We ran r2SCAN on LaYAuGa (space group F4̄3m, No. 216) and found that its states at the Fermi level is 0.50 per eV per atom.

We ran HSE06 on MnFeP₄O₁₂ (space group C2/c, No. 15) and found that its sizes of the largest moments within atomic spheres (Mn) is 4.23 μB and its sizes of the largest moments within atomic spheres (Fe) is 3.47 μB.

When ScCl₃ (space group R3̄, No. 148) is calculated with HSE06, the computed least direct gap is 5.37 eV and the computed band gap with spin-orbit coupling is 5.14 eV.

We ran r2SCAN on Hf4CuZn (space group P4/mmm) and found that its absorption of a small sphere in water (400 to 700 nm) is 12 μm²/μm³ and its absorption of a small sphere in water (700 to 1350 nm) is 5.4 μm²/μm³.